Calculated properties

A neutral missing Ni atom (V(Ni)) in TiPdNi4 (F-43m) (supercell of 24 atoms) was studied in DFT-r2SCAN, where its mean outward shift of the defect site's first shell of neighbours equals -0.071 Å and its largest shift of a host atom equals 0.085 Å.
A neutral missing Ni atom (V(Ni)) in Ir2Ni (Pnma) (supercell of 24 atoms) was studied in DFT-r2SCAN, where its mean outward shift of the defect site's first shell of neighbours equals -0.026 Å and its largest shift of a host atom equals 0.049 Å.
Within DFT-r2SCAN, a neutral Ti-on-As antisite defect (Ti(As)) in BaTiAs2O8 (P-3) (supercell of 36 atoms) is found to have a mean outward shift of the defect site's first shell of neighbours of 0.121 Å and a largest shift of a host atom of 0.188 Å.
A neutral Ni vacancy (site 1 of 3) in V3Ni5 (Pbam) (32-atom cell) was studied in DFT-r2SCAN, where its mean outward shift of the defect site's first shell of neighbours equals -0.026 Å and its largest shift of a host atom equals 0.116 Å.
A neutral Zr vacancy in Zr4Ni7Ge6 (Im-3m) (34-atom cell) was studied in DFT-r2SCAN, where its mean outward shift of the defect site's first shell of neighbours equals -0.071 Å and its largest shift of a host atom equals 0.122 Å.
Within DFT-HSE06, a neutral As-on-In antisite defect (As(In)) (site 2 of 3) in In3Ga3AlAs7 (P1) (supercell of 28 atoms) is found to have a mean outward shift of the defect site's first shell of neighbours of -0.003 Å and a largest shift of a host atom of 0.101 Å.
Within DFT-PBEsol, a neutral missing Al atom (V(Al)) (site 5 of 5) in Ga2Al5P4As3 (P1) (supercell of 28 atoms) is found to have a mean outward shift of the defect site's first shell of neighbours of -0.082 Å and a largest shift of a host atom of 0.163 Å.
Within DFT-r2SCAN, a neutral Ga vacancy (site 2 of 3) in Co6Ga5Al (Cmmm) (36-atom cell) is found to have a mean outward shift of the defect site's first shell of neighbours of 0.016 Å and a largest shift of a host atom of 0.078 Å.
Within DFT-r2SCAN, a neutral missing Zn atom (V(Zn)) (site 5 of 5) in Y2NiZn7 (P-4m2) (supercell of 30 atoms) is found to have a mean outward shift of the defect site's first shell of neighbours of -0.345 Å and a largest shift of a host atom of 0.719 Å.
A neutral Cu-on-Zn antisite defect (Cu(Zn)) in Cu2ZnGaTe4 (I-42m) (supercell of 32 atoms) was studied in DFT-r2SCAN, where its mean outward shift of the defect site's first shell of neighbours equals -0.078 Å and its largest shift of a host atom equals 0.078 Å.
A neutral Cu-on-Sn antisite defect (Cu(Sn)) in BaCuSn (P-6m2) (supercell of 24 atoms) was studied in DFT-r2SCAN, where its mean outward shift of the defect site's first shell of neighbours equals -0.070 Å and its largest shift of a host atom equals 0.070 Å.
A neutral Sn-on-Ag antisite defect (Sn(Ag)) in AgSn5 (Fmmm) (supercell of 24 atoms) was studied in DFT-PBEsol, where its mean outward shift of the defect site's first shell of neighbours equals 0.186 Å and its largest shift of a host atom equals 0.303 Å.
Within DFT-r2SCAN, a neutral missing Fe atom (V(Fe)) in BaFeNiP2 (C2) (supercell of 30 atoms) is found to have a mean outward shift of the defect site's first shell of neighbours of -0.059 Å and a largest shift of a host atom of 0.127 Å.
Within DFT-r2SCAN, a neutral missing Pd atom (V(Pd)) (site 3 of 3) in Pd3NiGe4 (Pm) (supercell of 32 atoms) is found to have a mean outward shift of the defect site's first shell of neighbours of -0.051 Å and a largest shift of a host atom of 0.115 Å.
A neutral missing Mo atom (V(Mo)) (site 3 of 3) in Mo3Co2PtAl2 (Pm) (supercell of 32 atoms) was studied in DFT-PBEsol, where its mean outward shift of the defect site's first shell of neighbours equals -0.074 Å and its largest shift of a host atom equals 0.285 Å.
Within DFT-r2SCAN, a neutral missing Pd atom (V(Pd)) (site 1 of 3) in Pt3Pd5 (R-3m) (supercell of 32 atoms) is found to have a mean outward shift of the defect site's first shell of neighbours of -0.064 Å and a largest shift of a host atom of 0.065 Å.
Within DFT-r2SCAN, a neutral missing Sc atom (V(Sc)) (site 2 of 2) in YSc4In3N8 (P2/m) (supercell of 32 atoms) is found to have a mean outward shift of the defect site's first shell of neighbours of 0.170 Å and a largest shift of a host atom of 0.224 Å.
Within DFT-r2SCAN, a neutral missing Si atom (V(Si)) (site 1 of 2) in Nb3WSi2C6 (P3m1) (supercell of 36 atoms) is found to have a mean outward shift of the defect site's first shell of neighbours of 0.435 Å and a largest shift of a host atom of 0.500 Å.
A neutral Zn-on-Mg antisite defect (Zn(Mg)) in ordered Mg0.5Zn0.5O (P-4m2) (supercell of 32 atoms) was studied in DFT-r2SCAN, where its mean outward shift of the defect site's first shell of neighbours equals 0.013 Å and its largest shift of a host atom equals 0.021 Å.
A neutral missing Zn atom (V(Zn)) in ordered Mg0.5Zn0.5S (P-4m2) (biaxial ε∥ = +1.5% on (001), 32 atoms/cell) was studied in DFT-PBEsol, where its mean outward shift of the defect site's first shell of neighbours equals 0.056 Å and its largest shift of a host atom equals 0.103 Å.
Within DFT-r2SCAN, a neutral N vacancy (site 4 of 4) in Y3Sc5N8 (P2/m) (32-atom cell) is found to have a mean outward shift of the defect site's first shell of neighbours of 0.071 Å and a largest shift of a host atom of 0.119 Å.
A neutral Cd-on-Te antisite defect (Cd(Te)) (site 4 of 4) in ordered Cd0.2Zn0.8Se0.2Te0.8 (Cm) (supercell of 30 atoms) was studied in DFT-PBEsol, where its mean outward shift of the defect site's first shell of neighbours equals 0.045 Å and its largest shift of a host atom equals 0.125 Å.
A neutral Pd-on-Br antisite defect (Pd(Br)) (site 2 of 2) in Ba4PtPdBr2 (P2/m) (supercell of 32 atoms) was studied in DFT-r2SCAN, where its mean outward shift of the defect site's first shell of neighbours equals -0.189 Å and its largest shift of a host atom equals 0.220 Å.
Within DFT-r2SCAN, a neutral missing Sr atom (V(Sr)) in SrTe2 (Pnma) (supercell of 24 atoms) is found to have a mean outward shift of the defect site's first shell of neighbours of 0.023 Å and a largest shift of a host atom of 0.226 Å.
A neutral missing O atom (V(O)) (next to 3 Li and 3 Ta) in lithium orthotantalate (I-43m) (supercell of 32 atoms) was studied in DFT-r2SCAN, where its mean outward shift of the defect site's first shell of neighbours equals 0.029 Å and its largest shift of a host atom equals 0.092 Å.
Within DFT-r2SCAN, a neutral Sc-on-Pt antisite defect (Sc(Pt)) (next to 12 Pt) in ScPt7 (Fm-3m) (supercell of 32 atoms) is found to have a mean outward shift of the defect site's first shell of neighbours of -0.010 Å and a largest shift of a host atom of 0.010 Å.
A neutral missing Te atom (V(Te)) (site 3 of 3) in ordered Mg0.25Hg0.75Te (Pmn2_1) (supercell of 32 atoms) was studied in DFT-r2SCAN, where its mean outward shift of the defect site's first shell of neighbours equals -0.144 Å and its largest shift of a host atom equals 1.951 Å.
A neutral Pt vacancy in VFePtPd (I-4m2) (32-atom cell) was studied in DFT-r2SCAN (remark: doubtful), where its mean outward shift of the defect site's first shell of neighbours equals -0.021 Å and its largest shift of a host atom equals 0.125 Å.
Within DFT-PBEsol, a neutral Mn-on-Sb antisite defect (Mn(Sb)) in Hf5MnSb2 (C2/c) (supercell of 32 atoms) is found to have a mean outward shift of the defect site's first shell of neighbours of -0.156 Å and a largest shift of a host atom of 0.359 Å.
Within DFT-r2SCAN, a neutral missing Ga atom (V(Ga)) in In2GaPSb2 (I-4m2) (supercell of 30 atoms) is found to have a mean outward shift of the defect site's first shell of neighbours of -0.335 Å and a largest shift of a host atom of 0.342 Å.
A neutral Pd vacancy (site 2 of 3) in Y4Pd3Ge (Pmm2) (32-atom cell) was studied in DFT-r2SCAN, where its mean outward shift of the defect site's first shell of neighbours equals -0.003 Å and its largest shift of a host atom equals 0.113 Å.
A neutral missing Al atom (V(Al)) (site 5 of 6) in Al6P2As3Sb (P3m1) (supercell of 48 atoms) was studied in DFT-r2SCAN, where its mean outward shift of the defect site's first shell of neighbours equals -0.101 Å and its largest shift of a host atom equals 0.164 Å.